With r2SCAN+rVV10, we obtain for the trigonal LaO (0001) surface (P3m1, #156) a γ_surf of 0.55 J m-2.
With r2SCAN, we obtain for the orthorhombic Mg2VB5 (110) surface (Cmcm, #63) a vacuum work function of 4.49 eV.
Calculations on monoclinic V2Si4O13 (C2, #5) with r2SCAN+U yield an E_f of -2.78 eV atom⁻¹.
Calculations on rhombohedral Sc3ZrN (R-3m, #166) with r2SCAN yield a bulk modulus of 89 GPa.
With r2SCAN, we obtain for Hf4N3 (R3m) a volume per atom of 13.2 A^3/atom.
With HSE06, we obtain for trigonal La5Sm3O12 (P3m1, #156) a ρ_calc of 7.07 g/cm3 and an E_compound − E_competing phases of 34 meV atom⁻¹.
With r2SCAN, we obtain for orthorhombic Y3Zr2Sn2Ge (Cmcm, #63) a magnetic moment of 0.00 Bohr magnetons per atom.
Calculations on SrGa2Se4 (Fddd) with r2SCAN yield a bulk modulus of 36 GPa.
With r2SCAN, we obtain for the monoclinic NiCu4Ge (001) surface (P21/m, #11) (nonmagnetic calculation) a vacuum work function of 4.75 eV.
Calculations on the tetragonal Na5Bi4S9 (110) surface (I4/mmm, #139) with r2SCAN+rVV10 yield a γ_surf of 0.42 J m-2.
Calculations on ScGa3Al2 (P-3m1) with r2SCAN yield an E_f of -0.28 eV atom⁻¹.
With HSE06, we obtain for Y6Si3N10 (R-3c) a calculated direct gap E_g^dir of 2.88 eV and a calculated band gap with SOC of 2.70 eV.
With r2SCAN+U+rVV10, we obtain for monoclinic Ba3Ti2O6(O2) (Cm, #8) a magnetic moment of 0.00 Bohr magnetons per atom.
With r2SCAN, we obtain for Na3Ba4O2 (P42/mnm) (remark: the magnetic order is undecided) a magnetic moment of 0.04 Bohr magnetons per atom.
With r2SCAN, we obtain for tetragonal YHf2Re6 (I41/amd, #141) a magnetic moment of 0.00 Bohr magnetons per atom.
With r2SCAN, we obtain for Ca2NiSi3 (Fmmm) a ρ_calc of 3.11 g/cm3, an E_compound − E_competing phases of 8 meV atom⁻¹, a cohesion energy of 4.41 eV atom⁻¹ and a Fermi-level density of states of 0.37 per eV per atom.